Computed values

When CaO₆Sn₂Sr [No. 225] (at p = 2.5 GPa) is calculated with revTPSS, the mean electron effective mass is 0.21 m_e.

When Ga₄Se₇Sn [No. 7] (ε = +1% along [001], all other strain components zero) is calculated with r2SCAN, the mean electron effective mass is 0.29 m_e.

When O₄Sn₃Zn [No. 99] is calculated with vdW-DF-cx, the mean electron effective mass is 0.58 m_e.

When O₅SbTa [No. 1] (ordered P1 structure with 67% unlike-atom pairs) is calculated with PBE, the mean electron effective mass is 0.51 m_e.

We ran LDA on Sc3InN4 [Cmmm] (-1% uniaxial strain along [001]) and found that its mean electron effective mass is 0.28 m_e.

We ran GFN1-xTB (tight binding) on MoS₄Se₂W₂ [No. 156] (+1% [0001] uniaxial strain) and found that its mean electron effective mass is 0.84 m_e.

When Ge3SiO8 [P2/m] (+1% biaxial strain in the (100) plane) is calculated with PBE, the mean electron effective mass is 0.25 m_e.

We ran PBEsol on O₈Si₂SnZr [No. 71] (-4.5% biaxial strain parallel to (001), zero out-of-plane strain) and found that its mean electron effective mass is 1.02 m_e.